CaAuMgSi2 [I-4m2, No. 119] by LDA → atomic volume 18 Å^3/atom
Ca4AgAs [P2/m, No. 10] by HSE06+D3(BJ) → atomic volume 33 Å^3/atom